crystal & space group & case & theory & result \\
\hline
LuGaO3 & P63cm & neutral O vacancy, O-rich & r2SCAN meta-GGA & E$_{f}$ 5.2 eV \\
LiCaBr3 & P21/m & - & G0W0@r2SCAN (with r2SCAN's spin-orbit coupling added) & calculated G0W0+SOC direct band gap 7.39 eV; calculated energy difference between the lowest direct and fundamental quasiparticle gaps (G₀W₀ including spin–orbit coupling) 0.00 eV \\